First-principles data

Formula  Space group  Functional  Optical absorption per unit volume of a small spherical particle in water between 400 and 700 nm [μm²/μm³]  Optical absorption per unit volume of a small spherical particle in water between 700 and 1350 nm [μm²/μm³]
SrAu2Te2  P-3m1  r²SCAN+rVV10  9.1  3.5
Mg₈RuZn₂  C2/m, no. 12  r2SCAN  12  3.8
Ta3NbW2  P4/mmm  r2SCAN  14  5.0
Ni3Cu2Si2  R-3m  r2SCAN  22  5.7
Hf₃NbGa₂  Cmmm, no. 65  r2SCAN  12  4.8
Cr4Al3  I4/mmm  r2SCAN  8.4  2.6
La₃MgZn₄  R3̄m, no. 166  r2SCAN  20  4.6
Hf₃CN₂  Immm, no. 71  r2SCAN  47  2.0
Ti₅As₃N  P6₃/mcm, no. 193  r2SCAN  15  4.5
ZrPtAu  I4mm, no. 107  r2SCAN  8.9  4.8
Sr₂La₄As₃N₂  I4/mmm, no. 139  r²SCAN+rVV10  6.7  1.6
Rh₂Ga  P6₃/mmc, no. 194  r2SCAN  15  4.4